Simulation summary

Al(111) + 3.6 I nm⁻² (terrace), etch step *AlI + *I → AlI2(g) (the Al is an adatom, and takes I from the terrace), 1.10 nm² cell | r2SCAN+rVV10 (remark: another form of the site takes a further ligand with no barrier; other bonds change too; the open-shell product is less sure) | ZPE correction to the reaction energy toward the non-interacting products -0.02 eV
otherwise Cl-terminated Si(001)-(2×1), reaction SiHCl(g) → SiHCl* (addition to dangling bonds; the Si atom bridges the two sites) at the two atoms of one dimer (bare Ge and bare Ge), 2.36 nm² cell | r2SCAN+rVV10 | zero-point vibrational contribution to the energy of reaction, with the separated reactants as the zero of energy and the product as the final state 0.11 eV
otherwise clean silicon (001)-(2×1) surface, reaction Si2H5* → SiH2* + SiH3* (decomposition of an adsorbed fragment; the group's SiH3 moves to a surface Si atom that is three or more bonds from its site, and its Si atom bonds to a surface Si atom that is two bonds from its site) at the two atoms of one dimer (Si-Si2H5 and Si-H), 2.36 nm² cell | r2SCAN+rVV10 (remark: a state with two lone dangling bonds may have a lower, spin-polarized form; other bonds change too) | ZPE(final state) − ZPE(initial state) 0.03 eV
β-Si3N4(0001) surface with 6.0 NH2/nm² and 6.0 NH/nm², reaction N-H* + MoCl5 → N-MoCl4* + HCl (first ligand exchange), 1.50 nm² cell | r2SCAN+rVV10 (remark: other bonds change too) | ΔE_ZPE of the overall reaction, from separated reactants to separated products -0.11 eV
AlN(10-10) with each topmost Al capped by one NH2 and each topmost N by one H, etch step *Al + *NH2 + HF(g) + HF(g) → *Al-F + HF(g) + NH3(g) (HF turning NH2 into NH3, with a second HF as the proton's relay), 0.93 nm² cell | r2SCAN+rVV10 | ZPE contribution to the overall reaction energy (reactants and products both separated) 0.04 eV
amorphous HfO2 with 6.7 F per nm², ligand transfer F* + In(CH3)3 → CH3* + InF(CH3)2, which hands CH3 to a top Hf atom (originally bonded to 5 F and 1 O), 1.19 nm² cell | r2SCAN+rVV10 (remark: one patch of a glass that a learned potential made; the ligand ends on another atom; the surface is metastable, as it has a lower form) | zero-point contribution to the reaction energy with reactants and products both at infinite separation -0.01 eV
fluorinated α-Al2O3(0001) with 15.3×10¹⁴ F/cm², ligand transfer F* + Si(CH3)3(NMe2) → NMe2* + SiF(CH3)3, which hands NMe2 to a top Al atom (originally bonded to 3 O and 3 F), 1.37 nm² cell | r2SCAN+rVV10 (remark: a surface atom is also pulled from its site; the product has a lower form) | zero-point contribution to the reaction energy with reactants and products both at infinite separation -0.01 eV
otherwise H-covered Ge(110), reaction SnCl4(g) → SnCl3* + Cl* (dissociative adsorption) at two bonded surface atoms (bare Ge and bare Ge), 1.36 nm² cell | r2SCAN+rVV10 | zero-point vibrational contribution to the energy of reaction, with the separated reactants as the zero of energy and the product as the final state 0.03 eV